Q: What does HSE give for a pair made of substitutional Nb on the Hf site and substitutional Ca on the Hf site (Nb_Hf–Ca_Hf) in monoclinic hafnium oxide (remark: the host may rearrange around Ca_Hf–Nb_Hf(+1))?
A: The metastable donor level (0/+1) above Ev is 1.22 eV and the metastable donor ionization energy (0/+1) is 4.46 eV.

Q: What does r²SCAN give for a pair made of substitutional Y on the Zr site and substitutional N on the O site (Y_Zr–N_O) in m-zirconia?
A: The metastable triple donor level (+2/+3) above Ev is 0.97 eV, the metastable double donor level (+1/+2) above Ev is 0.82 eV, the metastable donor level (0/+1) above Ev is 1.55 eV, the metastable acceptor ionization energy (-1/0) is 1.31 eV and the metastable double acceptor level (-2/-1) above Ev is 1.20 eV.